First-principles data

Within r²SCAN on r²SCAN+rVV10 geometries, a free-standing (111) film of 2 cation layers cut from monoclinic (P21/c) HfO2 (bare) (remark: not checked against measurements) is found to have a surface energy per unit area (mean of both faces) of 1.46 J/m^2, an energy difference E − E_m (m: bulk monoclinic P21/c phase) of 1104.1 meV per cation and a size of the vacuum-level shift from one face to the other of 0.00 eV.
EuGe2-type CaSi2 (P-3m1) was studied in RPBE + Boltzmann transport with electron-phonon scattering (remark: the same calculation in r2SCAN missed its lab check on Hall coefficients for a constant mean free path; the functionals disagree on the Hall coefficient's sign), where its initial slope dρ_H/dB of the ordinary Hall resistivity for B ∥ a at 295 K (negative if electron-like) equals 7.16 ×10⁻¹⁰ m³/C, its R_H (ordinary, B → 0, B ∥ c, T = 295 K, negative if electron-like) equals -4.53 ×10⁻¹⁰ m³/C, its ordinary Hall effect (OHE) coefficient averaged over orientations at 295 K (weak field, negative for electrons) equals 3.26 ×10⁻¹⁰ m³/C and its lattice-scattering-limited Hall mobility at 295 K based on averages over directions equals 12 cm²/(V s).